Relaxed structures from a DFT study of As on Se's site at the Zn core of the 30° Shockley partial in ZnSe (F-43m)

They can include metastable forms and reference structures, such as a clean host or a free molecule. Learned potentials proposed many of the starting structures, and made any amorphous part.

The host alone in the perfect supercell (288 Se and 288 Zn atoms), relaxed in r2SCAN:
576
Lattice="20.8208 -19.63 0 20.8208 19.63 0 0 0 16.0279" pbc="T T T"
Se 20.821 -17.176 0
Zn 23.134 -16.358 0
Se 16.194 -13.905 0
Se 23.134 -13.905 0
Zn 18.507 -13.087 0
Zn 25.448 -13.087 0
Se 11.567 -10.633 0
Se 18.507 -10.633 0
Se 25.448 -10.633 0
Zn 13.88 -9.815 0
Zn 20.821 -9.815 0
Zn 27.761 -9.815 0
Se 13.88 -7.361 0
Se 20.821 -7.361 0
Se 27.761 -7.361 0
Zn 9.254 -6.543 0
Zn 16.194 -6.543 0
Zn 23.134 -6.543 0
Zn 30.075 -6.543 0
Se 9.254 -4.09 0
Se 16.194 -4.09 0
Se 23.134 -4.09 0
Se 30.075 -4.09 0
Se 37.015 -4.09 0
Zn 4.627 -3.272 0
Zn 11.567 -3.272 0
Zn 18.507 -3.272 0
Zn 25.448 -3.272 0
Zn 32.388 -3.272 0
Se 4.627 -0.818 0
Se 11.567 -0.818 0
Se 18.507 -0.818 0
Se 25.448 -0.818 0
Se 32.388 -0.818 0
Se 39.328 -0.818 0
Zn 0 0 0
Zn 6.94 0 0
Zn 13.88 0 0
Zn 20.821 0 0
Zn 27.761 0 0
Zn 34.701 0 0
Se 6.94 2.454 0
Se 13.88 2.454 0
Se 20.821 2.454 0
Se 27.761 2.454 0
Se 34.701 2.454 0
Zn 9.254 3.272 0
Zn 16.194 3.272 0
Zn 23.134 3.272 0
Zn 30.075 3.272 0
Zn 37.015 3.272 0
Se 9.254 5.725 0
Se 16.194 5.725 0
Se 23.134 5.725 0
Se 30.075 5.725 0
Zn 11.567 6.543 0
Zn 18.507 6.543 0
Zn 25.448 6.543 0
Zn 32.388 6.543 0
Se 11.567 8.997 0
Se 18.507 8.997 0
Se 25.448 8.997 0
Zn 13.88 9.815 0
Zn 20.821 9.815 0
Zn 27.761 9.815 0
Se 13.881 12.269 0
Se 20.821 12.269 0
Se 27.761 12.269 0
Zn 16.194 13.087 0
Zn 23.134 13.087 0
Se 23.134 15.54 0
Zn 18.507 16.358 0
Zn 19.664 -16.358 2.003
Se 19.664 -13.905 2.003
Se 26.604 -13.905 2.003
Zn 15.037 -13.087 2.003
Zn 21.977 -13.087 2.003
Se 15.037 -10.633 2.003
Se 21.977 -10.633 2.003
Se 28.918 -10.633 2.003
Zn 10.41 -9.815 2.003
Zn 17.351 -9.815 2.003
Zn 24.291 -9.815 2.003
Se 10.41 -7.361 2.003
Se 17.351 -7.361 2.003
Se 24.291 -7.361 2.003
Se 31.231 -7.361 2.003
Zn 12.724 -6.543 2.003
Zn 19.664 -6.543 2.003
Zn 26.604 -6.543 2.003
Zn 33.545 -6.543 2.003
Se 5.784 -4.09 2.003
Se 12.724 -4.09 2.003
Se 19.664 -4.09 2.003
Se 26.604 -4.09 2.003
Se 33.545 -4.09 2.003
Zn 8.097 -3.272 2.003
Zn 15.037 -3.272 2.003
Zn 21.977 -3.272 2.003
Zn 28.918 -3.272 2.003
Zn 35.858 -3.272 2.003
Se 1.157 -0.818 2.003
Se 8.097 -0.818 2.003
Se 15.037 -0.818 2.003
Se 21.977 -0.818 2.003
Se 28.918 -0.818 2.003
Se 35.858 -0.818 2.003
Zn 3.47 0 2.003
Zn 10.41 0 2.003
Zn 17.351 0 2.003
Zn 24.291 0 2.003
Zn 31.231 0 2.003
Zn 38.171 0 2.003
Se 3.47 2.454 2.003
Se 10.41 2.454 2.003
Se 17.351 2.454 2.003
Se 24.291 2.454 2.003
Se 31.231 2.454 2.003
Se 38.171 2.454 2.003
Zn 5.784 3.272 2.003
Zn 12.724 3.272 2.003
Zn 19.664 3.272 2.003
Zn 26.604 3.272 2.003
Zn 33.545 3.272 2.003
Se 12.724 5.725 2.003
Se 19.664 5.725 2.003
Se 26.604 5.725 2.003
Se 33.545 5.725 2.003
Zn 8.097 6.543 2.003
Zn 15.037 6.543 2.003
Zn 21.977 6.543 2.003
Zn 28.918 6.543 2.003
Se 15.037 8.997 2.003
Se 21.977 8.997 2.003
Se 28.918 8.997 2.003
Zn 10.41 9.815 2.003
Zn 17.351 9.815 2.003
Zn 24.291 9.815 2.003
Se 17.351 12.269 2.003
Se 24.291 12.269 2.003
Zn 19.664 13.087 2.003
Zn 26.604 13.087 2.003
Se 19.664 15.54 2.003
Zn 21.977 16.358 2.003
Se 20.821 -17.176 4.007
Zn 23.134 -16.358 4.007
Se 16.194 -13.905 4.007
Se 23.134 -13.905 4.007
Zn 18.507 -13.087 4.007
Zn 25.448 -13.087 4.007
Se 11.567 -10.633 4.007
Se 18.507 -10.633 4.007
Se 25.448 -10.633 4.007
Zn 13.88 -9.815 4.007
Zn 20.821 -9.815 4.007
Zn 27.761 -9.815 4.007
Se 13.88 -7.361 4.007
Se 20.821 -7.361 4.007
Se 27.761 -7.361 4.007
Zn 9.254 -6.543 4.007
Zn 16.194 -6.543 4.007
Zn 23.134 -6.543 4.007
Zn 30.075 -6.543 4.007
Se 9.254 -4.09 4.007
Se 16.194 -4.09 4.007
Se 23.134 -4.09 4.007
Se 30.075 -4.09 4.007
Se 37.015 -4.09 4.007
Zn 4.627 -3.272 4.007
Zn 11.567 -3.272 4.007
Zn 18.507 -3.272 4.007
Zn 25.448 -3.272 4.007
Zn 32.388 -3.272 4.007
Se 4.627 -0.818 4.007
Se 11.567 -0.818 4.007
Se 18.507 -0.818 4.007
Se 25.448 -0.818 4.007
Se 32.388 -0.818 4.007
Se 39.328 -0.818 4.007
Zn 0 0 4.007
Zn 6.94 0 4.007
Zn 13.88 0 4.007
Zn 20.821 0 4.007
Zn 27.761 0 4.007
Zn 34.701 0 4.007
Se 6.94 2.454 4.007
Se 13.88 2.454 4.007
Se 20.821 2.454 4.007
Se 27.761 2.454 4.007
Se 34.701 2.454 4.007
Zn 9.254 3.272 4.007
Zn 16.194 3.272 4.007
Zn 23.134 3.272 4.007
Zn 30.075 3.272 4.007
Zn 37.015 3.272 4.007
Se 9.254 5.725 4.007
Se 16.194 5.725 4.007
Se 23.134 5.725 4.007
Se 30.075 5.725 4.007
Zn 11.567 6.543 4.007
Zn 18.507 6.543 4.007
Zn 25.448 6.543 4.007
Zn 32.388 6.543 4.007
Se 11.567 8.997 4.007
Se 18.507 8.997 4.007
Se 25.448 8.997 4.007
Zn 13.88 9.815 4.007
Zn 20.821 9.815 4.007
Zn 27.761 9.815 4.007
Se 13.881 12.269 4.007
Se 20.821 12.269 4.007
Se 27.761 12.269 4.007
Zn 16.194 13.087 4.007
Zn 23.134 13.087 4.007
Se 23.134 15.54 4.007
Zn 18.507 16.358 4.007
Zn 19.664 -16.358 6.01
Se 19.664 -13.905 6.01
Se 26.604 -13.905 6.01
Zn 15.037 -13.087 6.01
Zn 21.977 -13.087 6.01
Se 15.037 -10.633 6.01
Se 21.977 -10.633 6.01
Se 28.918 -10.633 6.01
Zn 10.41 -9.815 6.01
Zn 17.351 -9.815 6.01
Zn 24.291 -9.815 6.01
Se 10.41 -7.361 6.01
Se 17.351 -7.361 6.01
Se 24.291 -7.361 6.01
Se 31.231 -7.361 6.01
Zn 12.724 -6.543 6.01
Zn 19.664 -6.543 6.01
Zn 26.604 -6.543 6.01
Zn 33.545 -6.543 6.01
Se 5.784 -4.09 6.01
Se 12.724 -4.09 6.01
Se 19.664 -4.09 6.01
Se 26.604 -4.09 6.01
Se 33.545 -4.09 6.01
Zn 8.097 -3.272 6.01
Zn 15.037 -3.272 6.01
Zn 21.977 -3.272 6.01
Zn 28.918 -3.272 6.01
Zn 35.858 -3.272 6.01
Se 1.157 -0.818 6.01
Se 8.097 -0.818 6.01
Se 15.037 -0.818 6.01
Se 21.977 -0.818 6.01
Se 28.918 -0.818 6.01
Se 35.858 -0.818 6.01
Zn 3.47 0 6.01
Zn 10.41 0 6.01
Zn 17.351 0 6.01
Zn 24.291 0 6.01
Zn 31.231 0 6.01
Zn 38.171 0 6.01
Se 3.47 2.454 6.01
Se 10.41 2.454 6.01
Se 17.351 2.454 6.01
Se 24.291 2.454 6.01
Se 31.231 2.454 6.01
Se 38.171 2.454 6.01
Zn 5.784 3.272 6.01
Zn 12.724 3.272 6.01
Zn 19.664 3.272 6.01
Zn 26.604 3.272 6.01
Zn 33.545 3.272 6.01
Se 12.724 5.725 6.01
Se 19.664 5.725 6.01
Se 26.604 5.725 6.01
Se 33.545 5.725 6.01
Zn 8.097 6.543 6.01
Zn 15.037 6.543 6.01
Zn 21.977 6.543 6.01
Zn 28.918 6.543 6.01
Se 15.037 8.997 6.01
Se 21.977 8.997 6.01
Se 28.918 8.997 6.01
Zn 10.41 9.815 6.01
Zn 17.351 9.815 6.01
Zn 24.291 9.815 6.01
Se 17.351 12.269 6.01
Se 24.291 12.269 6.01
Zn 19.664 13.087 6.01
Zn 26.604 13.087 6.01
Se 19.664 15.54 6.01
Zn 21.977 16.358 6.01
Se 20.821 -17.176 8.014
Zn 23.134 -16.358 8.014
Se 16.194 -13.905 8.014
Se 23.134 -13.905 8.014
Zn 18.507 -13.087 8.014
Zn 25.448 -13.087 8.014
Se 11.567 -10.633 8.014
Se 18.507 -10.633 8.014
Se 25.448 -10.633 8.014
Zn 13.88 -9.815 8.014
Zn 20.821 -9.815 8.014
Zn 27.761 -9.815 8.014
Se 13.88 -7.361 8.014
Se 20.821 -7.361 8.014
Se 27.761 -7.361 8.014
Zn 9.254 -6.543 8.014
Zn 16.194 -6.543 8.014
Zn 23.134 -6.543 8.014
Zn 30.075 -6.543 8.014
Se 9.254 -4.09 8.014
Se 16.194 -4.09 8.014
Se 23.134 -4.09 8.014
Se 30.075 -4.09 8.014
Se 37.015 -4.09 8.014
Zn 4.627 -3.272 8.014
Zn 11.567 -3.272 8.014
Zn 18.507 -3.272 8.014
Zn 25.448 -3.272 8.014
Zn 32.388 -3.272 8.014
Se 4.627 -0.818 8.014
Se 11.567 -0.818 8.014
Se 18.507 -0.818 8.014
Se 25.448 -0.818 8.014
Se 32.388 -0.818 8.014
Se 39.328 -0.818 8.014
Zn 0 0 8.014
Zn 6.94 0 8.014
Zn 13.88 0 8.014
Zn 20.821 0 8.014
Zn 27.761 0 8.014
Zn 34.701 0 8.014
Se 6.94 2.454 8.014
Se 13.88 2.454 8.014
Se 20.821 2.454 8.014
Se 27.761 2.454 8.014
Se 34.701 2.454 8.014
Zn 9.254 3.272 8.014
Zn 16.194 3.272 8.014
Zn 23.134 3.272 8.014
Zn 30.075 3.272 8.014
Zn 37.015 3.272 8.014
Se 9.254 5.725 8.014
Se 16.194 5.725 8.014
Se 23.134 5.725 8.014
Se 30.075 5.725 8.014
Zn 11.567 6.543 8.014
Zn 18.507 6.543 8.014
Zn 25.448 6.543 8.014
Zn 32.388 6.543 8.014
Se 11.567 8.997 8.014
Se 18.507 8.997 8.014
Se 25.448 8.997 8.014
Zn 13.88 9.815 8.014
Zn 20.821 9.815 8.014
Zn 27.761 9.815 8.014
Se 13.881 12.269 8.014
Se 20.821 12.269 8.014
Se 27.761 12.269 8.014
Zn 16.194 13.087 8.014
Zn 23.134 13.087 8.014
Se 23.134 15.54 8.014
Zn 18.507 16.358 8.014
Zn 19.664 -16.358 10.017
Se 19.664 -13.905 10.017
Se 26.604 -13.905 10.017
Zn 15.037 -13.087 10.017
Zn 21.977 -13.087 10.017
Se 15.037 -10.633 10.017
Se 21.977 -10.633 10.017
Se 28.918 -10.633 10.017
Zn 10.41 -9.815 10.017
Zn 17.351 -9.815 10.017
Zn 24.291 -9.815 10.017
Se 10.41 -7.361 10.017
Se 17.351 -7.361 10.017
Se 24.291 -7.361 10.017
Se 31.231 -7.361 10.017
Zn 12.724 -6.543 10.017
Zn 19.664 -6.543 10.017
Zn 26.604 -6.543 10.017
Zn 33.545 -6.543 10.017
Se 5.784 -4.09 10.017
Se 12.724 -4.09 10.017
Se 19.664 -4.09 10.017
Se 26.604 -4.09 10.017
Se 33.545 -4.09 10.017
Zn 8.097 -3.272 10.017
Zn 15.037 -3.272 10.017
Zn 21.977 -3.272 10.017
Zn 28.918 -3.272 10.017
Zn 35.858 -3.272 10.017
Se 1.157 -0.818 10.017
Se 8.097 -0.818 10.017
Se 15.037 -0.818 10.017
Se 21.977 -0.818 10.017
Se 28.918 -0.818 10.017
Se 35.858 -0.818 10.017
Zn 3.47 0 10.017
Zn 10.41 0 10.017
Zn 17.351 0 10.017
Zn 24.291 0 10.017
Zn 31.231 0 10.017
Zn 38.171 0 10.017
Se 3.47 2.454 10.017
Se 10.41 2.454 10.017
Se 17.351 2.454 10.017
Se 24.291 2.454 10.017
Se 31.231 2.454 10.017
Se 38.171 2.454 10.017
Zn 5.784 3.272 10.017
Zn 12.724 3.272 10.017
Zn 19.664 3.272 10.017
Zn 26.604 3.272 10.017
Zn 33.545 3.272 10.017
Se 12.724 5.725 10.017
Se 19.664 5.725 10.017
Se 26.604 5.725 10.017
Se 33.545 5.725 10.017
Zn 8.097 6.543 10.017
Zn 15.037 6.543 10.017
Zn 21.977 6.543 10.017
Zn 28.918 6.543 10.017
Se 15.037 8.997 10.017
Se 21.977 8.997 10.017
Se 28.918 8.997 10.017
Zn 10.41 9.815 10.017
Zn 17.351 9.815 10.017
Zn 24.291 9.815 10.017
Se 17.351 12.269 10.017
Se 24.291 12.269 10.017
Zn 19.664 13.087 10.017
Zn 26.604 13.087 10.017
Se 19.664 15.54 10.017
Zn 21.977 16.358 10.017
Se 20.821 -17.176 12.021
Zn 23.134 -16.358 12.021
Se 16.194 -13.905 12.021
Se 23.134 -13.905 12.021
Zn 18.507 -13.087 12.021
Zn 25.448 -13.087 12.021
Se 11.567 -10.633 12.021
Se 18.507 -10.633 12.021
Se 25.448 -10.633 12.021
Zn 13.88 -9.815 12.021
Zn 20.821 -9.815 12.021
Zn 27.761 -9.815 12.021
Se 13.88 -7.361 12.021
Se 20.821 -7.361 12.021
Se 27.761 -7.361 12.021
Zn 9.254 -6.543 12.021
Zn 16.194 -6.543 12.021
Zn 23.134 -6.543 12.021
Zn 30.075 -6.543 12.021
Se 9.254 -4.09 12.021
Se 16.194 -4.09 12.021
Se 23.134 -4.09 12.021
Se 30.075 -4.09 12.021
Se 37.015 -4.09 12.021
Zn 4.627 -3.272 12.021
Zn 11.567 -3.272 12.021
Zn 18.507 -3.272 12.021
Zn 25.448 -3.272 12.021
Zn 32.388 -3.272 12.021
Se 4.627 -0.818 12.021
Se 11.567 -0.818 12.021
Se 18.507 -0.818 12.021
Se 25.448 -0.818 12.021
Se 32.388 -0.818 12.021
Se 39.328 -0.818 12.021
Zn 0 0 12.021
Zn 6.94 0 12.021
Zn 13.88 0 12.021
Zn 20.821 0 12.021
Zn 27.761 0 12.021
Zn 34.701 0 12.021
Se 6.94 2.454 12.021
Se 13.88 2.454 12.021
Se 20.821 2.454 12.021
Se 27.761 2.454 12.021
Se 34.701 2.454 12.021
Zn 9.254 3.272 12.021
Zn 16.194 3.272 12.021
Zn 23.134 3.272 12.021
Zn 30.075 3.272 12.021
Zn 37.015 3.272 12.021
Se 9.254 5.725 12.021
Se 16.194 5.725 12.021
Se 23.134 5.725 12.021
Se 30.075 5.725 12.021
Zn 11.567 6.543 12.021
Zn 18.507 6.543 12.021
Zn 25.448 6.543 12.021
Zn 32.388 6.543 12.021
Se 11.567 8.997 12.021
Se 18.507 8.997 12.021
Se 25.448 8.997 12.021
Zn 13.88 9.815 12.021
Zn 20.821 9.815 12.021
Zn 27.761 9.815 12.021
Se 13.881 12.269 12.021
Se 20.821 12.269 12.021
Se 27.761 12.269 12.021
Zn 16.194 13.087 12.021
Zn 23.134 13.087 12.021
Se 23.134 15.54 12.021
Zn 18.507 16.358 12.021
Zn 19.664 -16.358 14.024
Se 19.664 -13.905 14.024
Se 26.604 -13.905 14.024
Zn 15.037 -13.087 14.024
Zn 21.977 -13.087 14.024
Se 15.037 -10.633 14.024
Se 21.977 -10.633 14.024
Se 28.918 -10.633 14.024
Zn 10.41 -9.815 14.024
Zn 17.351 -9.815 14.024
Zn 24.291 -9.815 14.024
Se 10.41 -7.361 14.024
Se 17.351 -7.361 14.024
Se 24.291 -7.361 14.024
Se 31.231 -7.361 14.024
Zn 12.724 -6.543 14.024
Zn 19.664 -6.543 14.024
Zn 26.604 -6.543 14.024
Zn 33.545 -6.543 14.024
Se 5.784 -4.09 14.024
Se 12.724 -4.09 14.024
Se 19.664 -4.09 14.024
Se 26.604 -4.09 14.024
Se 33.545 -4.09 14.024
Zn 8.097 -3.272 14.024
Zn 15.037 -3.272 14.024
Zn 21.977 -3.272 14.024
Zn 28.918 -3.272 14.024
Zn 35.858 -3.272 14.024
Se 1.157 -0.818 14.024
Se 8.097 -0.818 14.024
Se 15.037 -0.818 14.024
Se 21.977 -0.818 14.024
Se 28.918 -0.818 14.024
Se 35.858 -0.818 14.024
Zn 3.47 0 14.024
Zn 10.41 0 14.024
Zn 17.351 0 14.024
Zn 24.291 0 14.024
Zn 31.231 0 14.024
Zn 38.171 0 14.024
Se 3.47 2.454 14.024
Se 10.41 2.454 14.024
Se 17.351 2.454 14.024
Se 24.291 2.454 14.024
Se 31.231 2.454 14.024
Se 38.171 2.454 14.024
Zn 5.784 3.272 14.024
Zn 12.724 3.272 14.024
Zn 19.664 3.272 14.024
Zn 26.604 3.272 14.024
Zn 33.545 3.272 14.024
Se 12.724 5.725 14.024
Se 19.664 5.725 14.024
Se 26.604 5.725 14.024
Se 33.545 5.725 14.024
Zn 8.097 6.543 14.024
Zn 15.037 6.543 14.024
Zn 21.977 6.543 14.024
Zn 28.918 6.543 14.024
Se 15.037 8.997 14.024
Se 21.977 8.997 14.024
Se 28.918 8.997 14.024
Zn 10.41 9.815 14.024
Zn 17.351 9.815 14.024
Zn 24.291 9.815 14.024
Se 17.351 12.269 14.024
Se 24.291 12.269 14.024
Zn 19.664 13.087 14.024
Zn 26.604 13.087 14.024
Se 19.664 15.54 14.024
Zn 21.977 16.358 14.024
